Calculated properties

- C15H11IO4 in P-1: r2SCAN+rVV10 energy of formation -0.2 eV/atom
- RbBiCu2F8 in I422: r²SCAN energy of formation -2.3 eV/atom
- Na2CePrSe4 in P2/m: r2SCAN+rVV10 energy of formation -1.9 eV/atom
- AcMnCuH$_6$ in P$\bar{6}$m2: r²SCAN energy of formation -0.3 eV/atom